orthorhombic silicon diphosphide (Pbam, no. 55), 2D form, 1L; LDA; ionization potential: 5.83 eV
ordered In0.25Ga0.75Se0.5S0.5 (P3m1, no. 156), substitutional As impurity at the Se site (site 1 of 2), substituted fraction x = 1/8; PBE; calculated maximum bandgap in the neighbourhood of the Fermi energy: 0.279 eV; calculated gap between the highest occupied and lowest unoccupied levels: 0.000 eV